Within r2SCAN meta-GGA, chromium at the Σ5 (310)[001] symmetric tilt grain boundary in fcc iridium (solute on the Ir site 1.8 Å away from the interface plane, boundary area of 0.94 nm² per solute atom) (remark: this method missed its lab check) is found to have an E_seg vs. substitutional solute in bulk Ir (E_seg < 0: segregation favored) of 0.16 eV.